Simulation summary

| compound | system | theory | remark | electric quadrupole coupling constant C_Q of the O-17 nucleus [MHz] | EFG asymmetry parameter η |
|---|---|---|---|---|---|
| amorphous InGaZnO4 | O atom (neighbours Ga at 1.82 Å (which has 4 O), Zn at 1.95 Å (4 O), In at 2.12 Å (6 O); 3.06 Å from the defect) at an O vacancy holding one H (charge -1; as H on metal; the missing O was bonded to 1 In and 3 Ga; nearest metals Ga at 2.0 Å, Ga at 2.2 Å, Ga at 2.5 Å, In at 2.5 Å and In at 2.9 Å) | LAK on r2SCAN geometries | such values missed their lab check; a learned potential made the glass; metals trap two of the electrons, and in HSE06 such forms are almost never as stable as charge +1 | 3.74 | 0.25 |